First-principles data

Formula; Space group; Method; Remark; net magnetic moment μ [μ_B/atom]
Bi2Sn3Te6; R-3m; r²SCAN+rVV10; -; 0.00
SnPtSc2; Fm-3m, No. 225; r²SCAN+rVV10; -; 0.00
HgPdTeO6; P-31c; r²SCAN+rVV10; -; 0.00
CuZrTiS4; Imma; DFT-PBEsol; -; 0.00
Ti4ScN5; Immm, No. 71; DFT-r2SCAN; -; 0.00
Mg2GeSiN4; Pc, No. 7; DFT-r2SCAN; -; 0.00
AlTi4N2; Cmcm, No. 63; DFT-r2SCAN; -; 0.00
VAgCl5; P-1, No. 2; DFT-r2SCAN; -; 0.14
Ag3PS4; I-42m, No. 121; DFT-r2SCAN; -; 0.00
C15 Pt2La; -; DFT-r2SCAN; -; 0.00
LaZnAl3; I4mm; DFT-r2SCAN; -; 0.00
double perovskite WMnBa2O6; Fm-3m, No. 225; r²SCAN+U; -; 0.00
In3CuP2S2; P-4m2, No. 115; r²SCAN+rVV10; -; 0.00
SrBe2N2; I4/mcm; r²SCAN+rVV10; -; 0.00
SnTl2Sb2S6; P-3, No. 147; r²SCAN+rVV10; -; 0.00
CaCN2; R-3m, No. 166; DFT-r2SCAN; -; 0.00
AlNi2Th; P63/mmc, No. 194; DFT-r2SCAN; -; 0.00
MgW2O6; Pmn21; r²SCAN+U; -; 0.00
glaserite-type MoTl2O4; P-3m1, No. 164; DFT-r2SCAN; -; 0.00
LiAgGaF5; C2/c; DFT-r2SCAN; -; 0.00
CaB2C2; I4/mcm; r²SCAN+rVV10; -; 0.00
Th4P3S; R-3m; DFT-r2SCAN; -; 0.00
HfGeO4; I41/a; r²SCANh; -; 0.00
Te4O9; R-3, No. 148; DFT-r2SCAN; -; 0.00
HAsO3; P21/c, No. 14; r²SCAN+rVV10; -; 0.00
Ni2Ca3; C2/m, No. 12; DFT-r2SCAN; -; 0.00
V2C; P-3m1, No. 164; DFT-r2SCAN; -; 0.00
Nd3RuO7; Amm2; DFT-r2SCAN; 4f moments left out; 0.00
La4MgMo2O12; P-1; r²SCAN+U; -; 0.00
AlPS4; P-42c; r²SCAN+rVV10; -; 0.00
Sc4P3Te; P63/mmc; DFT-r2SCAN; -; 0.00
TiMo; Cmmm; DFT-r2SCAN; -; 0.00